Simulation summary

Within HSE06 hybrid DFT, the point defect Zr_i in Si (charge +1, spin 3/2, about Td symmetry, nucleus: Si with 4 Si at 2.34 to 2.36 Å, 4.54 Å from the atom with the most spin, mean of 12 alike) is found to have a net spin on the atom (in its Voronoi cell) of 0.013 electrons, a net s spin on the atom (in its PAW sphere) of 0.001 electrons, a net p spin on the atom (in its PAW sphere) of -0.002 electrons and a net d spin on the atom (in its PAW sphere) of 0.002 electrons. As_Si-O_i in 4H-SiC (P63mc, no. 186) (4H polytype, charge 0, spin 1/2, on the quasi-cubic site of Si, about C1 symmetry, nucleus: C with 4 Si at 1.88 to 1.90 Å, 3.6 Å from the atom with the most spin) was studied in r2SCAN on HSE06 geometries (remark: this charge is never the stable one; probably depends on the cell's size), where its net spin on the atom (in its Voronoi cell) equals 0.006 electrons. Within DD-PBE0 on HSE06 geometries, N on O's site next to N on O's site in monoclinic HfO2 (P21/c) (charge +3, spin 1/2, on the O site with 3 Hf at a mean 2.08 Å and the O site with 3 Hf at a mean 2.08 Å, about C1 symmetry, nucleus: Hf with 6 O at 2.03 to 2.23 Å and 1 N at 2.46 Å, 2.46 Å from the atom with the most spin) is found to have a net spin on the atom (in its Voronoi cell) of 0.020 electrons.